Computed values

- AlN, Hf–Zr defect pair ($\mathrm{Hf_{Al}}$–$\mathrm{Zr_{Al}}$), charge +1, spin 1/2, about C1 symmetry, nucleus: Al with 4 N at 1.86 to 1.90 Å, 3.15 Å from the atom with the most spin: HSE06 ²⁷Al nuclear quadrupole coupling constant (NQCC) -4.00 MHz, asymmetry parameter η 0.15, Voronoi atomic spin population ρ 0.004 electrons, atomic s spin population ρ$_{s}$ (PAW sphere) 0.001 electrons, spin-up minus spin-down p occupation in the atom's PAW sphere 0.001 electrons, d-orbital spin population in the atom's PAW sphere 0.001 electrons
- alpha-Al$_{2}$O$_{3}$ [R-3c], Mo atom occupying an Al lattice site ($\mathrm{Mo_{Al}}$), charge -1, spin 1, about C3 symmetry, nucleus: Al with 6 O at 1.80 to 1.99 Å, 3.49 Å from the atom with the most spin, mean of 3 alike: r²SCAN on HSE06 geometries ²⁷Al nuclear quadrupole coupling constant (NQCC) -4.44 MHz, Voronoi atomic spin population ρ 0.003 electrons